Simulation summary

1. In2Na (space group P6/mmm), (10-11) slab, film thickness 11.1 Å: r2SCAN meta-GGA (remark: doubtful: it includes the strain energy of another functional's geometry) E_surf 0.35 J m-2
2. 1T-SnSe2 (space group P-3m1), two-dimensional (2D) nanosheet, 1L nanosheet: PBE+D3(BJ) mh* (harmonic average over directions) 0.374 m_0
3. Pt2Zr2Si3Ge (space group Pmm2): MACE-MPA-0 (machine-learned potential) formation energy -0.66 eV per atom
4. AlGa3N2P2 (space group Cm), (0 1 0) slab, film thickness 7.0 Å: r2SCAN meta-GGA average distance from each atom to its closest neighbor 1.990 Å, film thickness measured between the outermost atomic centers 6.191 Å, min. internuclear distance 1.794 Å
5. GeSi3 (space group Pm), In_Ge (site 1 of 3), 1 of 6 replaced: r2SCAN meta-GGA (remark: doubtful) total spin magnetic moment of the cell 0.331 Bohr magnetons, largest atomic spin magnetic moment 0.043 Bohr magnetons
6. CrTiN2 (space group P4/mmm), (1 1 0) slab, film thickness 6.2 Å: HSE06 hybrid DFT calculated E_gap 0.00 eV
7. Ga2AsSb (space group R3m), neutral Sb vacancy (site 1 of 2), 32-atom cell, from the pure elements: DFT-LDA (remark: doubtful: it includes the strain energy of another functional's geometry) formation energy 2.59 eV
8. Sc3AlN4 (space group Pm-3m): PET-OMAD-S+D3(BJ) (machine-learned potential) atomic volume 10.3 Å³/atom
9. PbBaSO6 (space group F-43m): DFT (PBEsol) calculated E_gap 0.00 eV
10. MoSSe (space group P3m1), neutral V_Se (site 3 of 4), 36-atom cell, chemical potentials of the pure elements: PBE+D3(BJ) formation energy 2.78 eV
11. GeSi2N4 (space group P2_1/m), (0 1 0) slab, film thickness 4.4 Å: HSE06@PBE calculated lowest direct bandgap 1.966 eV
12. In2SbI (space group P6_3mc), two-dimensional (2D) nanosheet, 3 ML: DFT-LDA (remark: doubtful) ionization potential (IP) 4.43 eV
13. InSc2Y2N5 (space group R3m), neutral V_Sc (site 1 of 2), periodic cell with 30 atoms: DFT (PBEsol) (remark: doubtful: the moment doesn't fit the electron count, so bands are partly filled on this k-mesh) total spin magnetic moment of the cell 1.997 Bohr magnetons, largest atomic spin magnetic moment 0.180 Bohr magnetons
14. D023 Al3Zr, (1 0 0) slab, film thickness 4.0 Å: DFT (PBE) work function 3.97 eV; vs observed: Al3Zr (phase not stated): work function = 3.31 eV (1400 K, approximate)
15. BaSrTi2O6 (space group R3m): DFT (PBEsol) a-axis lattice constant 5.578 Å, cell length c 13.70 Å
16. TaLuO4 (space group C2/m): r2SCAN meta-GGA a-axis lattice constant 13.34 Å, unit-cell parameter b 3.957 Å, cell length c 7.052 Å, crystal density 7.826 g/cm^3, average distance from each atom to its closest neighbor 1.964 Å, β (conventional cell) 106.8 degrees; vs observed: TaLuO4 (phase not stated): density = 9.75 g/cm³